| compound | space group | case | functional | ⟨d(Si–N)⟩ over 3 N neighbors of the defect Si [Å] |
|---|---|---|---|---|
| β-Si3N4 | P63/m | Ge on Si's site next to Si on N's site, charge +2, Cs symmetry | HSE06 at r2SCAN's lattice | 1.704 |